DFT results

transition-state theory on RPBE//r2SCAN+rVV10 run on β-Si3N4(0001) with 6.0 NH2 and 6.0 NH per nm², reaction N-H* + AlMe2(OiPr) → N-AlMe2* + iPrOH (first ligand exchange), 1.50 nm² cell (remark: r2SCAN+rVV10 missed its lab check on barriers; the products lie above the transition state) finished: log10 of the first-order rate constant in s⁻¹ for barrier crossing from the adsorbed state at 100 °C = 1.3, log10 of the first-order rate constant in s⁻¹ for barrier crossing from the adsorbed state at 200 °C = 3.7, log10 of the first-order rate constant in s⁻¹ for barrier crossing from the adsorbed state at 300 °C = 5.3, log10 of the first-order rate constant in s⁻¹ for barrier crossing from the adsorbed state at 400 °C = 6.4
transition-state theory on ωB97M-V//r2SCAN+rVV10 run on Si(100)(2×1)-H, one H atop each dimer atom, etch step (*Si)Si(OH)3 + H2O(g) + NH3(g) → *SiH + NH3(g) + Si(OH)4(g) (H2O breaking the last Si-Si back bond, with NH3 as the proton's relay; once the site has reacted with 2 H2O), periodic surface cell, 1.18 nm² in area (remark: r2SCAN+rVV10 missed its lab check on barriers) finished: log10 of the first-order rate constant in s⁻¹ for reaction of the adsorbed reactant at 25 °C = 1.3, log10 of the first-order rate constant in s⁻¹ for reaction of the adsorbed reactant at 250 °C = 5.7, log10 of the first-order rate constant in s⁻¹ for reaction of the adsorbed reactant at 600 °C = 8.0
transition-state theory on HSE06-D3(BJ)//r2SCAN+rVV10 run on OH-terminated amorphous Ta2O5 (4.7 OH/nm²), reaction O-Hf(C5H5)(NMe2)2* + H2O → O-Hf(C5H5)(NMe2)(OH)* + HNMe2 (co-reactant's ligand exchange; following O-H* + HfCp(NMe2)3 → O-Hf(C5H5)(NMe2)2* + HNMe2; the grafted Hf is bonded to one O of the surface), slab model with a 1.27 nm² lateral cell (remark: r2SCAN+rVV10 missed its lab check on barriers; a higher saddle may lie on the way; a lower path may exist; one patch of a glass that a learned potential made; the barrier may be largely the molecule's release from another site; the products lie above the transition state) finished: log₁₀ of the first-order rate constant for reaction from the adsorbed state, in s⁻¹, at 300 °C = 7.7, log₁₀ of the first-order rate constant for reaction from the adsorbed state, in s⁻¹, at 400 °C = 8.3
transition-state theory on r2SCAN+rVV10 run on clean Si(001)-(2×1), reaction Si3H8(g) → SiH(SiH3)2* + H* (dissociative adsorption; SiH(SiH3)2 goes to the Ge atom and H to the Si atom) at the two atoms of one dimer (bare Si and bare Ge), slab model with a 2.36 nm² lateral cell (remark: this method missed its lab check on barriers) finished: log₁₀ of the first-order rate constant for reaction from the adsorbed state, in s⁻¹, at 800 °C = 10.5, log₁₀ of the first-order rate constant for reaction from the adsorbed state, in s⁻¹, at 1000 °C = 10.7
transition-state theory on RPBE//r2SCAN+rVV10 run on otherwise clean Si(001) 2×1 surface with one C atom in the nearest equivalent outermost-layer site not bonded to the site, reaction SiH2* → SiH* + H* (decomposition of an adsorbed fragment; the group's H moves to a surface Si atom that is two bonds from its site) bridging the two atoms of one dimer (Si and Si), slab model with a 2.36 nm² lateral cell (remark: r2SCAN+rVV10 missed its lab check on barriers; the path was followed in a higher electronic state) finished: log₁₀ of the first-order rate constant for barrier crossing at 400 °C, in s⁻¹ = 5.4, log₁₀ of the first-order rate constant for barrier crossing at 600 °C, in s⁻¹ = 7.1, log₁₀ of the first-order rate constant for barrier crossing at 800 °C, in s⁻¹ = 8.2, log₁₀ of the first-order rate constant for barrier crossing at 1000 °C, in s⁻¹ = 9.0
transition-state theory on r2SCAN+rVV10 run on single-silanol-terminated (101) surface of α-cristobalite SiO2 with a hydroxyl density of 4.9 nm⁻², etch step (*O)3TiF + HF(g) + H2O(g) → (*O)2TiF2···*OH + H2O(g) (HF adding across the Ti-O back bond, with H2O as the proton's relay; Ti in place of the reacting Si atom), simulation box with 1.63 nm² in-plane area (remark: this method missed its lab check on barriers; a lower adsorbed state, with the proton already passed, may exist; the products lie above the transition state) finished: base-10 logarithm of the first-order rate constant in s⁻¹ for reaction of the adsorbed reactant at 25 °C = 9.2, base-10 logarithm of the first-order rate constant in s⁻¹ for reaction of the adsorbed reactant at 250 °C = 10.6, base-10 logarithm of the first-order rate constant in s⁻¹ for reaction of the adsorbed reactant at 600 °C = 11.3
transition-state theory on HSE06-D3(BJ)//r2SCAN+rVV10 run on amorphous-phase HfO2, θ(F) = 6.7 nm⁻², ligand transfer F* + AlCl(CH3)2 → Cl* + AlF(CH3)2, which hands Cl to a top Hf atom (originally bonded to 5 F and 1 O), periodic surface cell, 1.19 nm² in area (remark: r2SCAN+rVV10 missed its lab check on barriers; a higher saddle may lie on the way; a lower path may exist; one patch of a glass that a learned potential made; the barrier may be largely the molecule's release from another site; the products lie above the transition state; the surface is metastable, as it has a lower form) finished: log10 of the first-order rate constant in s⁻¹ for reaction of the adsorbed reactant at 150 °C = 1.5, log10 of the first-order rate constant in s⁻¹ for reaction of the adsorbed reactant at 250 °C = 3.6, log10 of the first-order rate constant in s⁻¹ for reaction of the adsorbed reactant at 350 °C = 5.0
transition-state theory on r2SCAN+rVV10 run on hydroxylated α-Al2O3(0001) with 15.3 bridging OH/nm², reaction O-AlMe2* + O3 → O-AlMe(OOOMe)* (oxidant's insertion; following O-H* + AlMe3 → O-AlMe2* + CH4; the grafted Al is bonded to one O and one OH of the surface), slab model with a 1.37 nm² lateral cell (remark: not checked against measurements; a barrierless path may exist; a lower path may exist; a spin crossing wasn't calculated; its electronic state is in doubt; one determinant describes ozone poorly; the surface has already gained unpaired spins) finished: log₁₀ of the first-order rate constant for reaction from the adsorbed state, in s⁻¹, at 100 °C = 8.6, log₁₀ of the first-order rate constant for reaction from the adsorbed state, in s⁻¹, at 200 °C = 9.3, log₁₀ of the first-order rate constant for reaction from the adsorbed state, in s⁻¹, at 300 °C = 9.8, log₁₀ of the first-order rate constant for reaction from the adsorbed state, in s⁻¹, at 400 °C = 10.1
transition-state theory on RPBE//r2SCAN+rVV10 run on clean Si0.75Ge0.25(001)-(2×1) surface of a layer commensurate with the silicon lattice (−1.0% in-plane strain), reaction PH3(g) → PH2* + H* (dissociative adsorption) at the two atoms of one dimer (bare Si and bare Si), slab model with a 2.36 nm² lateral cell (remark: r2SCAN+rVV10 missed its lab check on barriers; one random arrangement of the alloy) finished: log₁₀ of the first-order rate constant for reaction from the adsorbed state, in s⁻¹, at 800 °C = 9.2, log₁₀ of the first-order rate constant for reaction from the adsorbed state, in s⁻¹, at 1000 °C = 9.7
transition-state theory on r2SCAN+rVV10 run on RuAl(110) with 1.0 Cl per nm² on its terrace, etch step *AlCl2 + *Cl → AlCl3(g) (the Al is an adatom, and takes Cl from the terrace), 1.00 nm² cell (remark: not checked against measurements; r2SCAN+rVV10's magnetism here may be an artefact; the products lie above the transition state) finished: log10 of the barrier-crossing rate constant in s⁻¹ at 25 °C = 9.1, log10 of the barrier-crossing rate constant in s⁻¹ at 250 °C = 10.7, log10 of the barrier-crossing rate constant in s⁻¹ at 600 °C = 11.5
transition-state theory on r2SCAN+rVV10 run on amorphous InGaZnO4 with 6.9 OH per nm², reaction O-W(NtBu)2(NMe2)* + H2O → O-W(NtBu)2(OH)* + HNMe2 (co-reactant's ligand exchange; following O-H* + W(NtBu)2(NMe2)2 → O-W(NtBu)2(NMe2)* + HNMe2; the grafted W is bonded to one O and one OH of the surface), 1.16 nm² cell (remark: this method missed its lab check on barriers; a higher saddle may lie on the way; one patch of a glass that a learned potential made) finished: log₁₀ of the first-order rate constant for reaction from the adsorbed state, in s⁻¹, at 400 °C = 4.4
transition-state theory on r2SCAN+rVV10 run on F-terminated Ge(111) (one F per surface Ge atom), etch step (*Ge)3GeF + HF(g) → (*Ge)2GeF2 + *GeH (HF breaking the Ge-Ge back bond), simulation box with 1.25 nm² in-plane area (remark: this method missed its lab check on barriers) finished: base-10 logarithm of the first-order rate constant in s⁻¹ for reaction of the adsorbed reactant at 25 °C = -16.7, base-10 logarithm of the first-order rate constant in s⁻¹ for reaction of the adsorbed reactant at 250 °C = -4.1, base-10 logarithm of the first-order rate constant in s⁻¹ for reaction of the adsorbed reactant at 600 °C = 2.6